First-principles data

According to SevenNet-0 (machine-learned potential), KNaBeF₄ [#173] has a lowest q = 0 optical phonon frequency ν_opt (minus sign if imaginary) of -31.87 cm^-1.

According to GGA-PBE, ScTlS₂ [#194] ((101̄0) biaxial strain, ε = +2.4%) has a lowest q = 0 optical phonon frequency ν_opt (minus sign if imaginary) of 26.49 cm^-1, a mean clamped-ion dielectric constant of 8.524 and a static refractive index n(0) averaged over directions of 2.920.

According to GGA-PBEsol, Li₃La [#123] has a lowest q = 0 optical phonon frequency ν_opt (minus sign if imaginary) of -125.2 cm^-1.

According to r2SCAN meta-GGA, SnCdS₂ [#123] (+1% [100] uniaxial strain) has a lowest q = 0 optical phonon frequency ν_opt (minus sign if imaginary) of 43.88 cm^-1.